Calculated properties

Task: estimate the scalar-relativistic r²SCAN result for the isolated neutral S–Sn diatomic system (lowest electronic state found, spin-unrestricted).
Answer: mean-square total spin ⟨S²⟩ at a distance of 0.25 Å 0.00, mean-square total spin ⟨S²⟩ at a distance of 0.3 Å 0.00, mean-square total spin ⟨S²⟩ at a distance of 0.35 Å 0.00, mean-square total spin ⟨S²⟩ at a distance of 0.4 Å 2.04, mean-square total spin ⟨S²⟩ at a distance of 0.45 Å 2.01 and mean-square total spin ⟨S²⟩ at a distance of 0.5 Å 2.01

Q: What does r²SCAN+rVV10 give for the band of the O-H stretch of hydrogen-bonded OH bonded to two Hf (3 modes per cell) at the reacting site before the step O-H* + HfI4 → O-HfI3* + HI on hydroxylated (-111) surface of monoclinic HfO$_2$ with 2.3 terminal OH/nm² and 2.3 bridging OH/nm² (1.3 nm² cell) (remark: not checked against measurements)?
A: The IR band intensity per simulation cell (electric field along the surface normal) is 120 km/mol.

Task: estimate the CCSD(T)//ωB97X-D3(BJ) result for gaseous HCNH (name: iminomethyl radical).
Answer: adiabatic IE 7.01 eV and EA_adiab 0.40 eV

Q: What does ωB97X-D3(BJ) give for gaseous Fe(CO)(NO)⁻ (singlet, anion of: carbonyl(nitrosyl)iron)?
A: The distance between the iron and carbon atoms is 1.741 Å, the distance between the iron and nitrogen atoms is 1.811 Å and the C-Fe-N bond angle is 180 deg.

Task: estimate the HSE06 on r²SCAN geometries result for a Zn atom (bonded to 4 O at 1.91 to 2.11 Å) (the lower in coupling of 2 such) in amorphous ternary oxide containing indium and zinc in a mole ratio of 1 to 5 (defect-free, quenched sample 2) (remark: such values missed their lab check; a learned potential made the glass).
Answer: ⁶⁷Zn C_Q -19.8 MHz

Task: estimate the binary-encounter-Bethe (BEB) theory on Hartree-Fock orbitals with an ωB97M-V threshold result for gaseous AgS (name: silver monosulfide) (remark: not checked against measurements; Hartree-Fock's electronic state may differ from DFT's).
Answer: Maxwellian-averaged ionization rate coefficient at an electron temperature of 2 eV 6.4e-16 m³/s, Maxwellian-averaged ionization rate coefficient at an electron temperature of 3 eV 3.9e-15 m³/s, Maxwellian-averaged ionization rate coefficient at an electron temperature of 5 eV 1.9e-14 m³/s and Maxwellian-averaged ionization rate coefficient at an electron temperature of 10 eV 8e-14 m³/s

Q: What does r²SCAN-D4/SMD//B3LYP-D4 with no outer waters give for the aqueous conversion of [La(C2H6O7P2)(H2O)6]⁺ (square antiprismatic, singlet, ligand bound by 2 phosphoryl O, protonated at alcohol O and phosphoryl O ×2) to [La(C2H6O7P2)(H2O)5]⁺ (capped octahedral, singlet, ligand bound by 2 phosphoryl O, protonated at alcohol O and phosphoryl O ×2) (balanced by liquid water; ligand, in any protonation state: 1-hydroxyethane-1,1-diphosphonate) (remark: not checked against measurements)?
A: The standard Gibbs energy difference (products − reactants) at 25 °C is 1.2 kJ mol⁻¹.

Q: What does LAK give for LuPtAl [Pnma] (r2SCAN structure, axes b < a < c)?
A: The G/A (ballistic) across (001) is 0.315 ×10¹⁵ S/m², the G/A (ballistic) across (100) is 0.417 ×10¹⁵ S/m², the G/A (ballistic) across (010) is 0.435 ×10¹⁵ S/m², the G/A (ballistic) across (110) is 0.450 ×10¹⁵ S/m², the G/A (ballistic) across (101) is 0.411 ×10¹⁵ S/m² and the G/A (ballistic) across (011) is 0.420 ×10¹⁵ S/m².

Q: What does hybrid DFT (HSE06) give for polar orthorhombic (Pca21) ZrO2 with La on 12.5% of the cation sites, Ge on 6.25% of the cation sites and compensating vacancies on 3.12% of the O sites (stress-free, one quasi-random Zr26La4Ge2O62 cell) (remark: not checked against measurements; the polar phase is strongly distorted; a more distorted form of the stress-free polar phase is lower)?
A: The a-axis length is 5.340 Å, the cell length b is 5.138 Å and the unit-cell parameter c is 5.161 Å.

Q: What does ωB97X-D3(BJ) give for the transition state of the gas-phase ligand exchange MoF6 + Al(N(CH3)2)3 → Mo(N(CH3)2)F5 + Al(N(CH3)2)2F (singlet path, step 2 of 2)?
A: The Al-F internuclear distance for the bond formed in going from reactants to products is 1.69 Å and the Mayer bond order (MBO) of the Al–F bond created during the reaction is 0.96.

Q: What does DD-r²SCAN give for the Be-vacancy pair ($\mathrm{Be_{Al}}$–$\mathrm{v_{Al}}$) in aluminum nitride AlN (net spin 1 μB at charge +1 and 0 μB at charge 0, in a metastable form at charge 0) (remark: the same atoms are lower as another defect)?
A: The mass-weighted atomic displacement between the relaxed +1 and 0 charge states is 1.25 amu^½ Å and the largest shift in atomic position between the relaxed +1 and 0 charge states is 0.12 Å.

Task: estimate the DFT (r2SCAN) result for a Ga dangling bond (backed by three N) with Si in place of the Ga near the interface of SiO2 on the polar faces of GaN (0.6 Å into the GaN from interface 1, the Ga face, (0001), of GaN against SiO2) (remark: one site in one model; the same calculation in HSE06 missed its lab check).
Answer: +2/+1 trap level above the GaN valence band edge 1.26 eV and +1/0 trap level above the GaN valence band edge 2.18 eV

Task: estimate the DFT (LDA) result for cubic zinc-blende GaN with 8.33% of the cations substituted by Mg and 8.33% by Hf (stress-free, one quasi-random Ga40Mg4Hf4N48 cell) (remark: not checked against measurements).
Answer: a-axis length 4.509 Å

Task: estimate the hybrid DFT (HSE06) result for a native Si interstitial ($\mathrm{Si_{i}}$) in 4H-SiC [P6$_3$mc] (net spin 1 μB at charge -1 and 0 μB at charge -2) (remark: one charge is never the lowest (negative U); such energies were too low in their lab check).
Answer: vertical absorption energy for exciting an electron from the defect at charge -2 to the conduction band 0.74 eV and photon energy of vertical emission on hole capture at charge -2, if radiative 2.40 eV

Q: What does r²SCAN+rVV10 give for HfO$_2$, orthorhombic Pbca, antipolar, V_O site fraction 1.56%, uncompensated (clamped to the polar phase's (001) plane at +2% biaxial strain, in its own lowest orientation, Hf32O63 cell) (remark: not checked against measurements)?
A: The smallest pseudocubic lattice constant is 4.911 Å, the intermediate pseudocubic lattice parameter is 5.117 Å and the longest pseudocubic lattice constant is 5.334 Å.

Q: What does r²SCAN+rVV10 give for one K atom on free-standing monolayer 1H-WS2 with one W vacancy (remark: this method missed its lab check)?
A: The E$_{bind}$ at the most favourable binding site, free-atom reference, positive when bound is 3.40 eV, the transition-state energy for penetration relative to the free atom is -0.33 eV, the lowest-energy-site energy with respect to bulk potassium is -2.48 eV, the E$_f$ of the penetration transition state (μ_K = bulk K) is 0.59 eV, the ΔE$_{min}$ (ref. adatom on pristine sheet) is -1.92 eV and the energy of the penetration transition state referenced to the adatom on the pristine sheet is 1.15 eV.

Q: What does rev-vdW-DF2//r²SCAN+rVV10 give for the etch step (*F)2(*O)3AlF → the surface without it + AlF3(g) (AlF3 leaving; once the site has reacted with 3 HF) on clean α-Al$_2$O$_3$(0001) surface (1.37 nm² cell) (remark: not checked against measurements; it's only for a move to another site; other bonds change too)?
A: The reaction energy to the adsorbed products, before desorption is 1.19 eV.

Task: estimate the harmonic transition-state theory on RPBE//rev-vdW-DF2 result for the reaction Ru(PhEt)(chd)* + O* → Ru(chd)* + cyclo[C(CH2CH3)(O)CHCHCHCHCH]* on Ru(0001) precovered with 7.5 O per nm² (1.59 nm² cell, PhEt: ethylbenzene, chd: 1,3-cyclohexadiene) (remark: only an estimate, as no saddle converged; may be too fast, as any rise to the separated fragments isn't counted).
Answer: log10(k$_f$/s⁻¹) at 200 °C, per site at unit coverages -11.3, log10(k$_f$/s⁻¹) at 300 °C, per site at unit coverages -7.0 and log10(k$_f$/s⁻¹) at 400 °C, per site at unit coverages -4.0

Task: estimate the r²SCAN + T-matrix and Boltzmann transport result for As on the N site ($\mathrm{As_{N}}$) in gallium nitride GaN (charge +1, 1 unpaired electron, no free-carrier scattering, 1e20 defects/cm³) (remark: this method missed its lab check on dopants that give free carriers; leaves out scattering by the defect's spin or reorientation; rough, as its electronic state depends on the k-points; sensitive to a small gap between the defect's levels).
Answer: average mass-only phonon-defect scattering rate at 1 THz 0.035 ns⁻¹, average mass-only phonon-defect scattering rate at 1.5 THz 0.19 ns⁻¹, average mass-only phonon-defect scattering rate at 2 THz 0.66 ns⁻¹, average mass-only phonon-defect scattering rate at 3 THz 4.7 ns⁻¹, average mass-only phonon-defect scattering rate at 4 THz 25 ns⁻¹ and average mass-only phonon-defect scattering rate at 6 THz 12 ns⁻¹

Task: estimate the scalar-relativistic r²SCAN result for the isolated neutral Sn–Sb diatomic system (lowest electronic state found, the interaction energy over the bare nuclei's repulsion) (remark: not checked against measurements).
Answer: screening function χ at an internuclear separation of 0.8 Å 0.0159, screening function χ at an internuclear separation of 0.9 Å 0.0114, screening function χ at an internuclear separation of 1 Å 0.00804, screening function χ at an internuclear separation of 1.1 Å 0.00562, screening function χ at an internuclear separation of 1.2 Å 0.00393 and screening function χ at an internuclear separation of 1.3 Å 0.00276

Task: estimate the DFT (r2SCAN) result for Mn on the La site ($\mathrm{Mn_{La}}$) in hexagonal La$_2$O$_3$ (net spin 3 μB at charge +1 and 4 μB at charge 0, in a metastable form at charge +1) (remark: one charge is never the lowest (negative U); may be a broken-symmetry spin state; one vibration describes it poorly; from an extrapolated curve; such barriers missed their lab check, and real ones can be far lower).
Answer: Marcus electron-capture barrier, q = +1 0.31 eV

Task: estimate the ωB97M-V/SMD//B3LYP-D4 result for the cleavage of the Si-N bond in Si(NHSiH$_3$)$_2$(NH$_2$)-NH$_2$ (a Si3N4 model cluster) by aqueous F⁻ (3 further explicit waters, etchant at 1 mol/L, associative path) (remark: this method missed its lab check; ωB97M-V's Si-N barriers are far below those from measured etch rates).
Answer: Gibbs energy of activation at 25 °C taken as the largest increase from the reactants or any preceding minimum 58.9 kJ mol⁻¹, base-10 logarithm of the per-bond Eyring rate in s⁻¹ at 25 °C and an etchant concentration of 1 mol L⁻¹ 2.5 and log_10 of the per-bond second-order Eyring rate constant (M⁻¹ s⁻¹) at 25 °C in the dilute limit 2.5

Task: estimate the PBE0-D3(BJ)//ωB97X-D3(BJ) result for the gas-phase dissociative ionization e⁻ + InCpMe2 → InMe2 + Cp⁺ + 2 e⁻ (remark: not checked against measurements).
Answer: thermochemical threshold E$_{th}$(0 K) 10.76 eV

Task: estimate the r²SCAN+rVV10//rev-vdW-DF2 result for SiCl$_2$I$_2$ adsorbed on CsCl-type RuSi(110) with Ru/Si termination (remark: the same calculation in rev-vdW-DF2 missed its lab check on binding energies; some starts fell apart, so it may be short-lived).
Answer: ΔG$_{ads}$ (harmonic approximation, 200 °C, 10 Pa) 0.17 eV, ΔG$_{ads}$ (harmonic approximation, 300 °C, 10 Pa) 0.43 eV and ΔG$_{ads}$ (harmonic approximation, 400 °C, 10 Pa) 0.69 eV

Task: estimate the r²SCAN+rVV10 result for H$_2$Se adsorbate on a clean NiSi(010) substrate, space group Pnma (No. 62, standard setting), b shortest (coverage 0.89 per nm², intact) (remark: not checked against measurements; the thin slab distorts; the surface is metastable, as it has a lower form; at best metastable, as a reacted form is lower in r2SCAN+rVV10).
Answer: adsorption energy, negative when adsorption is favourable -0.86 eV

Task: estimate the HSE06-D3(BJ) on r²SCAN+rVV10 geometries result for one NH3 molecule on free-standing monolayer h-BN with a triangular nine-atom hole (six B and three N) whose 9 rim atoms each carry one H (remark: r2SCAN+rVV10 missed its lab check on the few such cases measured; partly strain, at r2SCAN+rVV10's lattice constant).
Answer: energy barrier E$_b$ for crossing the membrane from the physisorption well 0.252 eV

Q: What does r²SCAN+rVV10//rev-vdW-DF2 give for the reaction Co(CH$_2$CHCH$_2$)* → Co* + CH$_2$CHCH$_2$* on Al/Co-terminated CoAl(110) (remark: the same calculation in rev-vdW-DF2 missed its lab check; the energy of spin polarization is rev-vdW-DF2's; the program warned about an electronic state; the saddle has no imaginary mode on a rigid slab; may be too high, as its change with spin is borrowed; the slab's lower magnetic state isn't used)?
A: The E$_a$ from the adsorbed reactant is 0.76 eV.

Q: What does PBE0-D3(BJ) give for the gas-phase reaction GaEt3(PH3) → GaEt3 + PH3?
A: The Ga-P bond length to the leaving ligand in the reactant is 2.643 Å, the total Mayer-Wiberg bond order to the leaving ligand is 0.45, the relaxed force constant of the bond that breaks is 29 N/m, the total Bader charge of the departing ligand in the reactant complex is 0.11 e and the non-ZPE-corrected dissociation energy to fragments in their unrelaxed geometries is 56 kJ mol⁻¹.

Task: estimate the rev-vdW-DF2 result for CH$_4$* → CH$_3$* + H* over Rh(111) with a CH$_3$ precoverage of 6.0 per nm² (1.01 nm² cell) (remark: this method missed its lab check on clean surfaces' barriers; the search may have missed a lower arrangement of the layer).
Answer: E$_a$ from the adsorbed reactant 0.80 eV, transition-state energy relative to the separately adsorbed products 0.62 eV, transition-state energy relative to the gas-phase reactant 0.64 eV and ΔΔE_TS (covered − clean, each vs. gas phase) 0.16 eV

Task: estimate the PBEsol ΔSCF on r²SCAN+rVV10 geometries result for a Cl atom (in CH3Cl2Si; bonded to Si, and to Cu of the surface) of reacted SiMeCl3 (split into CH3Cl2Si (on Cu) and Cl (on Cu)) on bare Cu(111) surface (coverage 1.14 per nm²) (remark: its lab check passed, but had no case like this; other products may be lower).
Answer: Cl 2p3/2 core-electron binding energy (CEBE) from E$_F$ on a scale anchored to one measured line 198.97 eV

Task: estimate the DFT (r2SCAN) result for $\mathrm{Ge_{i}}$ migration in beta-Si$_3$N$_4$ (path: the lowest for long-range travel along one line, charge 0) (remark: not checked against measurements).
Answer: migration energy E$_m$ at ΔV/V$_0$ = -1.5% (hydrostatic) 0.046 eV, migration energy E$_m$ at ΔV/V$_0$ = +1.5% (hydrostatic) 0.059 eV, migration energy at -2% biaxial strain in the (001) plane 0.075 eV, migration energy at +2% biaxial strain in the (001) plane 0.035 eV, migration energy at -1% strain under uniaxial stress along [100] 0.119 eV and migration energy at +1% strain under uniaxial stress along [100] 0.073 eV

Q: What does ωB97M-V//ωB97X-D3(BJ) give for the gas-phase DEA reaction CHBrI + e⁻ → CHBr + I⁻ (remark: not checked against measurements; a ground state's spin is unsure)?
A: The thermochemical threshold E$_{th}$(0 K) is -0.63 eV.